First-principles data

Pt3Sn intermetallic in P6_3/mmc / r2SCAN+SOC / computed band-gap energy 0.00 eV
Ti2WAl9 in Fmmm / OFR2 / computed band-gap energy 0.00 eV
Ru2Co3Ni intermetallic in P3m1, (11-20) slab, 7.8 Å film / HSE06 / computed band-gap energy 0.00 eV
Ni2LaSbC in Cmcm / r2SCAN / computed band-gap energy 0.00 eV
Y3GeC in Cmcm / r2SCAN / computed band-gap energy 0.00 eV
MnRhSb in F-43m / PBEsol+SOC / computed band-gap energy 0.00 eV
CaCuBi intermetallic, (110) thin film, about 9 Å thick / MS0 / computed band-gap energy 0.00 eV
indium aluminum telluride (InAlTe2) in R3m, (11-20) slab, 10.1 Å film / r2SCAN / computed band-gap energy 0.51 eV